Computed values

1. amorphous In-Ga-Zn oxide (In:Ga:Zn = 1:1:2), O atom (bonded to 1 Ga and 2 Zn; 3.77 Å from the defect) at interstitial H (charge +1; as a hydroxyl; nearest metals Ga at 2.5 Å, Zn at 2.6 Å, Zn at 2.6 Å, Ga at 2.7 Å and In at 2.7 Å): r²SCAN (remark: not checked against measurements; a learned potential made the glass; without the cell's charged background, about 0.2 eV higher per unit of positive charge; with the core hole its sign may differ) O 1s XPS binding energy shift (initial-state approximation) referenced to the mean of all O sites in the defect-free film -0.48 eV, O 1s binding energy shift without final-state effects, relative to the same atom in the absence of the defect 0.18 eV
2. the gas-phase ion-pair formation e⁻ + RhI → Rh⁺ + I⁻ + e⁻: CCSD(T)//ωB97X-D3(BJ) (remark: not checked against measurements; an atom's spin-orbit lowering may be too small) thermodynamic energy threshold E_thr at 0 K 7.07 eV
3. diamond (carbon), Cr in an interstitial position: DD-RSH-CAM (remark: a lower state may be missing; this method missed its lab check on levels) ZPL (h⁺ capture at q = -1) 3.85 eV, Franck-Condon shift d_FC for capture of a hole by a center of charge -1 0.16 eV, avg. phonon energy (h⁺ capture at q = -1) 94 meV, classical activation energy for non-radiative capture of a hole by the defect with charge -1 21.34 eV, free-to-bound emission peak (radiative hole capture, initial q = -1) 3.69 eV, free-to-bound emission linewidth at room temperature (hole capture in charge state -1) 0.30 eV
4. isolated neutral N–Bi diatomic system, lowest-energy electronic solution found, classical scattering integral over the repulsive part of the pair potential, energy as E_CM: scalar-relativistic PBE0 (remark: not checked against measurements) momentum-transfer cross section at 100 eV 3.31 Å², momentum-transfer cross section at 300 eV 1.96 Å², momentum-transfer cross section at 1000 eV 0.980 Å², momentum-transfer cross section at 3000 eV 0.461 Å²
5. gas-phase reaction HfF(NMe2)3 → HfF(NMe2)2 + NMe2: ωB97M(2)//PBE0-D3(BJ) (remark: not checked against measurements) bond strength as the dissociation enthalpy at T = 298 K 396.0 kJ/mol
6. bare Ge(111)-(2×2) with adatoms and rest atoms, with adsorbed H2O, 0.60 intact molecules per nm²: ωB97M-V//r²SCAN+rVV10 (remark: the same calculation in r2SCAN+rVV10 missed its lab check) adsorbate binding energy E_b (more negative = stronger binding) -0.26 eV
7. hafnium zirconate in Pc, H in an interstitial position, chemically ordered alloy, most stable configuration at every charge state: r²SCAN (remark: not checked against measurements) charge-state transition level (+/-) referenced to the VBM 3.19 eV, linear pressure coefficient of ε(+1/-1) − E_VBM 4 meV/GPa, d[E_C − ε(+1/-1)]/dP 9 meV/GPa
8. β-Si3N4(0001) with 6.0 NH2 and 6.0 NH per nm², recoil ejection of NH from the surface, kick along the outward normal to the group NH as a whole, which has 2 N-Si bonds to the surface and whose N lies 2.35 Å below the highest atom, 1.50 nm² cell at 0 K: PBEsol on r²SCAN geometries (remark: not checked against measurements) unrelaxed removal energy of neutral NH (all atoms fixed) 7.71 eV
9. Br atom adsorbed on the Si-terminated (112) surface of tetragonal WSi2: detailed balance with unit sticking on RPBE//rev-vdW-DF2 (remark: the same calculation in rev-vdW-DF2 missed its lab check on binding energies) log10(k_d/s⁻¹) for desorption at 200 °C -16.8, log10(k_d/s⁻¹) for desorption at 300 °C -11.5, log10(k_d/s⁻¹) for desorption at 400 °C -7.7
10. titanium(III) nitride in Fm-3m, bound Ar–vacancy pair, with the vacancy on the N site,: r²SCAN+rVV10 on rescaled r²SCAN geometries (remark: not checked against measurements; the small cell strains the interstitial, raising its energy) log10 of the vacancy concentration per host atom required to trap 50% of the Ar at 100 °C -90.1, log10 of the vacancy concentration per host atom required to trap 50% of the Ar at 400 °C -49.5, log10 of the vacancy concentration per host atom required to trap 50% of the Ar at 800 °C -30.7
11. one N atom on free-standing graphene with a six-atom hole (one ring) whose 6 rim atoms are replaced by N, position: landing site: r²SCAN+rVV10 vertical distance from the central plane of the sheet 0.08 Å, Bader net charge Q_N 0.09 e, magnetic moment in the PAW sphere of N 0.76 μB, shortest distance from the guest N to the sheet's N 1.27 Å, maximum atomic displacement in the sheet 0.08 Å, total spin magnetic moment 1 μ_B
12. amorphous mixed oxide of indium, gallium and zinc in the atomic proportions 1:2:1, O atom (bonded to 3 Ga; 3.82 Å from the defect) at interstitial H (charge -1; as H on metal; nearest metals Zn at 1.7 Å, Ga at 1.9 Å, Zn at 2.6 Å, Ga at 2.9 Å and In at 3.0 Å): HSE06 on r²SCAN geometries (remark: such values missed their lab check; a learned potential made the glass; usually not the lowest form at this charge; includes a lasting rearrangement of the glass) ¹⁷O C_Q 5.81 MHz
13. B4 zinc monoxide, oxygen–zinc divacancy (Va_O–Va_Zn), charge +2, spin 1, about Cs symmetry, nucleus: O with 3 Zn at 1.90 to 1.91 Å, 3.38 Å from the atom with the most spin: PBEsol on HSE06 geometries Fermi contact hyperfine coupling a_iso of ¹⁷O -4.76 MHz, axial component of the ¹⁷O hyperfine tensor, (A∥ − A_iso)/2 -7.02 MHz, C_Q(¹⁷O) 2.05 MHz, spin density integrated over the atom's Voronoi cell 0.121 electrons
14. gas-phase ion-pair formation e⁻ + SbH2(vinyl) → SbH(vinyl)⁺ + H⁻ + e⁻: ωB97M-V//ωB97X-D3(BJ) (remark: not checked against measurements) thermodynamic energy threshold E_thr at 0 K 9.73 eV
15. w-ZnO:Mg with Mg at 33.3% of cation sites, +1% biaxially strained (0001) film, disorder represented by a single Zn32Mg16O48 SQS, concerted polarization flip through the flat-layered hexagonal structure: r²SCAN+rVV10 spontaneous polarization P_s (half the switched charge along c) 77.8 μC/cm², average anion displacement relative to the cations 1.133 Å, path-averaged dynamical charge of the anion -2.03 e
16. the gas-phase ion-pair formation e⁻ + WOCl4(NCMe) → WOCl4⁻ + MeCN⁺ + e⁻, NCMe: acetonitrile: B2GP-PLYP-D3(BJ)//ωB97X-D3(BJ) (remark: not checked against measurements) thermodynamic energy threshold E_thr at 0 K 9.34 eV